According to PET-MAD, TiRhAs (210) (Pnma, no. 62) has a transition-state energy for splitting N2 by a learned potential, which relaxed the structures of 1.53 eV, an adsorption energy of whole N2 by a learned potential, which relaxed the structures of -0.59 eV and an energy of N2's fragments side by side by a learned potential, which relaxed the structures of -0.55 eV.
According to PET-MAD, KSrFe4As4 (001) (P4/mmm, no. 123) has a transition-state energy for splitting N2 by a learned potential, which relaxed the structures of 3.65 eV, an adsorption energy of whole N2 by a learned potential, which relaxed the structures of -0.26 eV and an energy of N2's fragments side by side by a learned potential, which relaxed the structures of 3.32 eV.
According to PET-MAD, CaNi3 (0001) (R-3m, no. 166) has a transition-state energy for splitting N2 by a learned potential, which relaxed the structures of -0.36 eV, an adsorption energy of whole N2 by a learned potential, which relaxed the structures of -1.50 eV and an energy of N2's fragments side by side by a learned potential, which relaxed the structures of -0.54 eV.
At the PET-MAD level, LiCaRu4As4 (001) (P4mm, no. 99) shows a transition-state energy for splitting N2 by a learned potential, which relaxed the structures of 2.24 eV, an adsorption energy of whole N2 by a learned potential, which relaxed the structures of -0.64 eV and an energy of N2's fragments side by side by a learned potential, which relaxed the structures of 1.48 eV.
According to PET-MAD, the (11-21) surface of ScRuGe (P-62m) has a transition-state energy for splitting N2 by a learned potential, which relaxed the structures of 0.51 eV, an adsorption energy of whole N2 by a learned potential, which relaxed the structures of -0.99 eV and an energy of N2's fragments side by side by a learned potential, which relaxed the structures of -1.00 eV.
At the PET-MAD level, the (10-10) surface of CaNi3Cu2 (P6/mmm) shows a transition-state energy for splitting N2 by a learned potential, which relaxed the structures of 1.02 eV, an adsorption energy of whole N2 by a learned potential, which relaxed the structures of -1.85 eV and an energy of N2's fragments side by side by a learned potential, which relaxed the structures of 0.51 eV.
At the PET-MAD level, CaPtSi (112) (I41md, no. 109) shows a transition-state energy for splitting N2 by a learned potential, which relaxed the structures of 1.70 eV, an adsorption energy of whole N2 by a learned potential, which relaxed the structures of -0.20 eV and an energy of N2's fragments side by side by a learned potential, which relaxed the structures of -0.97 eV.